crystal & functional & remark & TS Rh···Cl distance (bond cleavage) [Å] & d(Cl–Si) at the transition state for the incipient bond [Å] & rigid-slab imaginary frequency at the first-order saddle point, given as a positive number [cm^-1] & net charge on the adsorbate at the saddle point (Bader partitioning) [e] & zero-point energy correction to the forward activation energy [eV] \\
\hline
RhCl(CO)$_2$* + Si* → Rh(CO)$_2$* + SiCl* step on the (211) surface of Rh & rev-vdW-DF2 & the barrier may be too low, as DFT didn't follow the whole path; a much lower path may exist & 3.01 & 2.43 & 75 & 0.20 & 0.00 \\